initially bare amorphous InGaZnO4, then modified (added HCl: 3.4 per nm²), recoil ejection of Cl from the surface, kick along the outward normal to the Cl atom, which has 1 Cl-In bond to the surface and lies 0.01 Å below the highest atom, 1.16 nm² cell at 0 K, one trajectory after a recoil of 4.921 eV | r2SCAN molecular dynamics (remark: the fragment may still share charge with the slab where its flight was stopped; a learned potential made the glass) | force on Cl at 10.3 fs (positive back toward the surface): 1.76 eV/Å | force on Cl at 20.8 fs (positive back toward the surface): 1.79 eV/Å | force on Cl at 34.3 fs (positive back toward the surface): 1.43 eV/Å | force on Cl at 47.8 fs (positive back toward the surface): 1.07 eV/Å | force on Cl at 64.3 fs (positive back toward the surface): 0.74 eV/Å | force on Cl at 82.3 fs (positive back toward the surface): 0.48 eV/Å
amorphous HfO$_2$ initially with 6.7 OH per nm², after 5.0 per nm² of the OH were replaced with Cl, recoil ejection of Cl from the surface, Cl atom 2.01 Å below the topmost atom, with 3 Cl-Hf bonds to the surface, 7.69 eV recoil along the outward surface normal, 1.19 nm² cell, 0 K, single trajectory | r2SCAN molecular dynamics (remark: the fragment may still share charge with the slab where its flight was stopped; a learned potential made the glass) | force on Cl at 75.82 fs (positive back toward the surface): 0.60 eV/Å | force on Cl at 90.82 fs (positive back toward the surface): 0.41 eV/Å | force on Cl at 105.82 fs (positive back toward the surface): 0.26 eV/Å
initially adsorbate-free Mo(100) slab with Cl added at an areal density of 7.6 nm⁻², recoil ejection of Cl from the surface, T = 0 K, cell area A = 0.79 nm², E$_{recoil}$ = 4.761 eV, outward and ⊥ surface, outermost Cl bound to 2 substrate Mo atoms, single trajectory | r2SCAN molecular dynamics | force on Cl at 10.32 fs (positive back toward the surface): 2.28 eV/Å | force on Cl at 22.79 fs (positive back toward the surface): 2.05 eV/Å | force on Cl at 37.9 fs (positive back toward the surface): 1.47 eV/Å | force on Cl at 53.11 fs (positive back toward the surface): 0.95 eV/Å | force on Cl at 74.75 fs (positive back toward the surface): 0.54 eV/Å